Simulation summary

HSEsol gives the (11-20) surface of Cd2Hg2STe3 (R3m) (9.0 Å film) a theoretical band gap of 1.64 eV.

HSE06 hybrid DFT predicts that monoclinic NaHgSe (C2/m) has a lattice constant a of 7.553 Å, a lattice constant b of 5.366 Å, a lattice constant c of 9.121 Å, a density of 5.438 g/cm³, a mean distance to the nearest neighbour of 2.626 Å and a β of the conventional cell of 88.39 °.

HISS gives a sheet of hexagonal PbO (P63mc) (2 layers) a theoretical band gap of 3.20 eV. Experiment gives bulk PbO (phase not stated) a band gap of 2.8 eV.

DFT (PBEsol) gives a neutral interstitial helium atom in cubic Rb2NbCl6 (Fm-3m) (36-atom cell, from the pure elements) a formation energy of 0.34 eV.

r2SCAN meta-GGA gives a neutral Al-on-In antisite (site 5 of 5) in In5AlP5As (Cm) (36-atom cell, from the pure elements) a formation energy of -0.57 eV.

rSCAN predicts that rhombohedral Sc3InSi4O14 (R-3m) (remark: doubtful: the cell and its end members may not have kept one structure) has an energy of mixing from In2Si2O7 and Sc2Si2O7 in the Fd-3m structure of 8.639 meV/atom.

r2SCAN meta-GGA gives cubic Fr2RbGaF6 (Fm-3m) a lattice constant a of 9.242 Å.

HSE06 hybrid DFT gives orthorhombic HfPdSi2 (010) (Pmc21) (7.0 Å film) a theoretical band gap of 0.00 eV.